Calculated properties

α-PdBi2 (C2/m) by r2SCAN → interband ε2 (3 eV) 14, interband ε2 (5 eV) 5.8
Sm2Mo2C3 (C2/m) by r2SCAN → interband ε2 (3 eV) 13, interband ε2 (5 eV) 9.8